Computed values

| Formula | Space group | Case | Method | Remark | Result |
|---|---|---|---|---|---|
| CoGe (cobalt monogermanide) | Pnma | (100) surface plane, slab thickness = 10.7 Å | BEEF-vdW | doubtful: it includes the strain energy of another functional's geometry | γ_surf 2.01 J/m² |
| MgO2 | Pa-3 | As substituting for Mg, 1 in 16 | r²SCAN+D3(BJ) | doubtful: the cell's symmetry or starting geometry may have kept it from a lower structure | maximum atom-resolved spin moment 0.069 μB |
| Ge3HfPd3Sc2 | Amm2 | neutral antisite scandium on the palladium sublattice (Sc_Pd) (4-fold site), 36-atom cell, μ_i = μ_i(pure element) | HSE06 | doubtful: it includes the strain energy of another functional's geometry | ΔE_f 0.90 eV |
| ordered Sr0.5Ca0.5F | R-3m | - | LDA | - | DOS near E_F (about ±0.2 eV) 0.226 states/eV per atom; avg. Fermi velocity v_F 2.990 10⁵ m/s |
| Ba3CaTe4 | Cmmm | I substituting for Te (next to 5 Ba and 1 Ca), 1 in 16 | r2SCAN | - | substitutional energy 0.53 eV |
| Sb2Sr | P2_1/m | zirconium incorporated on the strontium sublattice (Zr_Sr), on 1 of 8 sublattice sites | r2SCAN | - | DOS near E_F (about ±0.4 eV) 0.304 states/eV per atom |
| Ir5PZr | P4/mmm | neutral phosphorus vacancy defect (Vac_P), 28 atoms per supercell | r²SCAN+SOC | - | DOS near E_F (about ±0.4 eV) 0.764 states/eV per atom |
| MnPt2Cu5 | Pbam | neutral Mn vacancy, 32-atom cell | PBEsol | - | DOS near E_F (about ±0.4 eV) 0.413 states/eV per atom; electron spin polarization in an energy window around E_F 1.46 %; net μ_spin per cell 4.387 μB; maximum atom-resolved spin moment 3.691 μB |